Zr2Pt3Se10 (P-3m1), neutral vacant platinum site (Va_Pt) (site 2 of 2), 45-atom cell
functional: vdW-DF2
DOS within ~0.4 eV of EF: 0.229 states/eV per atom

ZnOsF6 (P3)
functional: DFT-PBEsol
a-axis lattice constant: 5.171 angstrom
lattice constant c: 13.51 angstrom
mass per unit volume: 5.884 g/cc
⟨dNN⟩: 1.926 angstrom
average distance between Os and its 6 nearest neighbours: 1.941 angstrom

SmAgPb (P63mc)
functional: DFT-PBEsol
formation energy from the elements: -0.42 eV/atom

Sc4PdAg3 (P4/mmm)
functional: DFT-PBEsol
formation energy from the elements: -0.45 eV/atom

CaSnZn2O4 (Pmm2)
functional: SOGGA
atomic volume: 15.8 Å³/atom

ordered Cd0.5Hg0.5Sn0.5Si0.5P2 (Ama2)
functional: PET-MAD-S 1.6 (machine-learned potential)
atomic volume: 23.4 Å³/atom

ordered Ga0.875Al0.125P (Cm), neutral vacant phosphorus site (Va_P) (site 4 of 8), 32-atom cell
functional: r2SCAN+D3(BJ)
calculated largest energy gap near the Fermi level: 0.217 eV
calculated E_LUMO − E_HOMO: 0.000 eV

Sr8Sb5Te (I-4), neutral vacant antimony site (Va_Sb) (site 2 of 2), 28-atom cell, from the pure elements
functional: DFT-PBEsol
E_f: 1.59 eV